First-principles data

gas-phase ion-pair formation e⁻ + AlMe2(NMe2) → AlMe(NMe2)⁺ + CH3⁻ + e⁻ | ωB97M-V//ωB97X-D3(BJ) (remark: not checked against measurements) | thermochemical threshold energy at 0 K: 9.75 eV